[CHGNet 0.3.0 (machine-learned potential)] CsCl-type CaHg in Pm-3m, (110) surface, 7.9 Å film: surface energy σ = 0.33 J/m^2
[BEEF-vdW] (100)-oriented Y2ScTe2 surface in P4/mbm, no. 127, 12.0 Å film (remark: doubtful: it includes the strain energy of another functional's geometry): surface energy σ = 0.84 J/m^2
[vdW-DF2] (110)-oriented FePt4Pd surface in P4/mmm, no. 123, 7.7 Å film (remark: doubtful: it includes the strain energy of another functional's geometry): surface energy σ = 1.35 J/m^2
[HSE12] (0001)-oriented β-Po surface, 12.6 Å film (remark: doubtful: it includes the strain energy of another functional's geometry): surface energy σ = 0.54 J/m^2
[DFT (PBEsol)] (10-11)-oriented HfMn6Sn6 surface in P6/mmm, no. 191, 8.2 Å film: surface energy σ = 1.42 J/m^2
[DFT (r2SCAN)] (110)-oriented Ti3TaRu2 surface in P4/mmm, no. 123, 6.5 Å film: surface energy σ = 2.55 J/m^2
[hybrid DFT (HSE06)] (001)-oriented AuAg surface in Pmma, no. 51, 5.0 Å film (remark: doubtful: it includes the strain energy of another functional's geometry): surface energy σ = 0.79 J/m^2
[optB88-vdW] Sc6Au5Ga in Cmmm, (010) surface, 14.3 Å film (remark: doubtful: it includes the strain energy of another functional's geometry): surface energy σ = 1.41 J/m^2